crystal, space group, case, theory, remark, γ_surf [J/m²]
SnIn₂ZnN₄(110) surface, Pmn2₁, -, r2SCAN+rVV10, -, 1.57
NaK₃O(210) surface, Pm-3m, -, DFT-r2SCAN, -, 0.01
Ta4GeC3, P63/mmc, (10-11) surface, DFT-r2SCAN, -, 2.15
Ca2Sm3Pt3, P63/mcm, (0001) surface, DFT-r2SCAN, -, 0.74
MoHf₃N₄(100) surface, Pm-3m, -, DFT-r2SCAN, -, 1.58
YLaB₂O₆(010) surface, P-1, different surface termination, DFT-r2SCAN, -, 1.08
AlSr₃N₃(011) surface, C2/m, -, r2SCAN+rVV10, -, 1.04
Au₂Pt₆YNaB₂(10-12) surface, P6/mmm, -, DFT-r2SCAN, -, 1.42
Cd₂GeSiAs₄(103) surface, I-4, -, r2SCAN+rVV10, may be polar, 0.83
Cr₃Al₄Te₁₀(0001) surface, R3m, -, r2SCAN+rVV10, -, 0.12
GaAsO₃(111) surface, C2/c, different surface termination, r2SCAN+rVV10, -, 0.82
OsHf₁₆Zn₁₅O₄₈(1-10) surface, P1, -, DFT-r2SCAN, -, 1.56
ScHf8TiN12, C2/m, (132) surface, DFT (LDA), -, 1.54
c-Zr₃N₄(211) surface, -, -, DFT-r2SCAN, may be polar, 2.08
Be₂Mo(111) surface, Fd-3m, -, DFT-PBEsol, -, 3.12
PbGe₅₁(10-11) surface, R3, -, DFT-r2SCAN, -, 0.88
Zn18Ga3Al20As19S20, Cm, (11-1) surface, DFT-r2SCAN, -, 0.65
Mg₂₆NaSe₂₆I(110) surface, F-43m, -, DFT-r2SCAN, -, 0.51
AgAc₅S₄(001) surface, P4/mmm, -, r2SCAN+rVV10, -, 0.72
Sr₈Sb₅Br(001) surface, I-4, -, r2SCAN+rVV10, may be polar, 0.72
ReScC₂(01-15) surface, R3m, -, DFT-r2SCAN, -, 2.40
Ti₂ZrO₆(1-10) surface, P1, -, DFT-r2SCAN, -, 1.26
Pd₂Ta₂C(0001) surface, P-3m1, -, DFT-r2SCAN, -, 1.11
Co₄Ge(0001) surface, R-3m, -, DFT-r2SCAN, -, 1.86